titanium orthosilicate in C2, no. 5, -1% equibiaxial strain in (001) by PBEsol => length of lattice vector a 5.537 angstrom, b lattice parameter 9.589 angstrom, cell parameter along the c axis 9.069 angstrom, calculated density 1.931 g/cc, ⟨dNN⟩ 1.664 angstrom, smallest first-neighbour distance of oxygen 1.613 angstrom
Ru3Pd2Ge2Si3 in Cmmm, no. 65, at p = 3 GPa by r2SCAN => length of lattice vector a 4.219 angstrom, b lattice parameter 21.30 angstrom, cell parameter along the c axis 2.963 angstrom, calculated density 9.295 g/cc, ⟨dNN⟩ 2.560 angstrom, smallest first-neighbour distance of silicon 2.556 angstrom